With hybrid DFT (HSE06), we obtain for Ag substituting for Ni (site 4 of 5) in PtNi7Ge8 (space group Cm) (1 in 14) a density of states within about 0.4 eV of the Fermi level of 0.238 states/eV per atom. Calculations on Ag substituting for Rh in Ca2RhPdSn4 (space group Amm2) (1 in 4) with AM05 yield a density of states within about 0.4 eV of the Fermi level of 0.376 states/eV per atom. With DFT (PBEsol), we obtain for TaNbWMo (space group Cmm2, orthorhombic) a density of states within about 0.4 eV of the Fermi level of 0.684 states/eV per atom. Calculations on a neutral In vacancy in Ti3In (space group Pm-3n) (32-atom cell) with rev-vdW-DF2 yield a density of states within about 0.4 eV of the Fermi level of 1.476 states/eV per atom. Calculations on TaNb2MoAs4 (space group P1, triclinic) with hybrid DFT (HSE06) yield a density of states within about 0.4 eV of the Fermi level of 0.330 states/eV per atom and an energy of mixing from NbMoAs2 and TaNbAs2 in the Pc structure of 3.331 meV/atom. Calculations on Sc4Ag2CuAl (space group R-3m, rhombohedral) with hybrid DFT (HSE06) yield a density of states within about 0.4 eV of the Fermi level of 0.570 states/eV per atom. With v2-sregTM, we obtain for Mn substituting for Cu in theta-Al2Cu (space group I4/mcm) (25% Mn) a density of states within about 0.4 eV of the Fermi level of 0.449 states/eV per atom, a spin polarisation near the Fermi level of -12.32 %, a net spin moment of the cell of 2.161 μB and a largest spin moment on one atom of 2.164 μB. With DFT (r2SCAN), we obtain for a neutral N interstitial in Hf4TiCrC4 (space group C2/m) (30-atom cell) a density of states within about 0.4 eV of the Fermi level of 0.438 states/eV per atom. With DFT (r2SCAN), we obtain for Ca2Pd2Al4SiGe (space group Amm2, orthorhombic) a density of states within about 0.4 eV of the Fermi level of 0.240 states/eV per atom, a shear modulus (Hill average) of 52.68 GPa, a Young's modulus (Hill average) of 132.1 GPa, an energy of mixing from CaPdAl2Ge and CaPdAl2Si in the I4mm structure of 0.354 meV/atom, a Poisson's ratio (Hill average) of 0.254 and a longitudinal speed of sound in a polycrystal of 5.991 km/s. Calculations on Al substituting for Ni (site 1 of 2) in Zr2Ni2P3 (space group P-1) (1 in 8) with DFT (PBEsol) yield a density of states within about 0.4 eV of the Fermi level of 0.403 states/eV per atom. Calculations on substitutional Sn on the Ge site (Sn_{Ge}) (9-fold site) in ScNi6Ge4 (space group P-6m2, hexagonal) (substituted fraction x = 1/12) with HISS yield a density of states within about 0.4 eV of the Fermi level of 0.356 states/eV per atom. With r²SCAN-L, we obtain for a neutral Zr vacancy (V_{Zr}) (site 1 of 2) in Zr2TiMo3N6 (space group P312, trigonal) (supercell size: 36 atoms) a density of states within about 0.4 eV of the Fermi level of 0.386 states/eV per atom.